Calculated properties

## AlSb (F-43m), interstitial Mn
r²SCAN+rVV10 results
Q_Bader(Mn), q = +2: 0.81 e
Q_Bader(Mn), q = +1: 0.46 e